Formula & Space group & Case & Method & Remark & Mean electron mass [electron masses] \\
\hline
NaBaAgSnSe4 & No. 82 & - & r²SCAN+SOC & - & 0.26 \\
Sn2PtSe6 & No. 148 & nanosheet, 2-layer slab & vdW-DF3-opt2 & - & 1.21 \\
2H-WS2 & - & nanosheet, 4-layer slab & rev-vdW-DF2 & - & 0.57 \\
Na2HfI6 & No. 148 & - & DFT-LDA & doubtful & 1.42 \\
Mg2ZnCdS4 & Cm & - & MS-B86bl & - & 0.24 \\
Pt4Se3S & No. 2 & - & HLE17 & doubtful: the gap is so narrow that the bands may be inverted & 0.43 \\
TlIn2N3O6 & No. 5 & - & rSCAN & - & 0.95 \\
BaPtO3 & No. 12 & - & DFT (PBEsol) & - & 0.97 \\
Ca6HfO8 & No. 225 & - & DFT (PBEsol) & - & 0.68 \\
RaAg2SnS4 & No. 23 & - & HSE12s & - & 0.28 \\
SnC7 & P-43m & - & r2SCAN meta-GGA & - & 0.46 \\
MgI2 & No. 166 & nanosheet, 3-layer slab & r²SCAN+D3(BJ) & - & 0.40 \\
SrSO2 & Aea2 & - & MS1 & doubtful & 5.13 \\
Ca2MgTe3 & No. 71 & - & r²SCAN+D3(BJ) & doubtful & 0.37 \\
Al10As8BiP & No. 81 & - & r2SCAN meta-GGA & - & 0.30 \\
ScIn2CrO6 & No. 146 & - & DFT (PBEsol) & - & 0.38 \\
Y2Ag2TeS3 & No. 8 & - & r2SCAN meta-GGA & - & 0.39 \\
MgZn2F6 & No. 162 & - & r2SCAN meta-GGA & - & 0.50 \\
Ra2TeF2 & I4/mmm & - & HLE16 & doubtful & 0.82 \\
CaGa2P2O7 & No. 155 & - & DFT (PBEsol) & - & 1.05 \\
AgAu3Sn2S4Te2 & No. 1 & - & DFT (PBEsol) & - & 0.24 \\
BeZnS2 & Pmc21 & - & r2SCAN meta-GGA & doubtful & 0.39 \\
H2P2ZrO6 & No. 147 & - & r2SCAN meta-GGA & - & 1.15 \\
MgCd3SSe3 & No. 8 & - & HSEsol & - & 0.14 \\
AlGa3Ge4Se4 & No. 6 & - & TASK & - & 0.21 \\
Ca4TeSF4 & Cmmm & - & r2SCAN meta-GGA & doubtful & 1.43 \\
BaCaAuO2Cl & No. 10 & - & r2SCAN meta-GGA & - & 0.64 \\
BaCa2MgSnSiO8 & No. 143 & - & optPBE-vdW & - & 0.54 \\
HfSnGe2O8 & No. 44 & - & SG4 & - & 0.27 \\
Mg8Ta3NbO18 & No. 143 & - & r2SCAN meta-GGA & - & 2.03 \\
SnPtSe4 & C2/m & sheet, 1 layer & MS2 & - & 0.45 \\
CsYMnBr6 & No. 149 & - & DFT-LDA & doubtful & 4.80 \\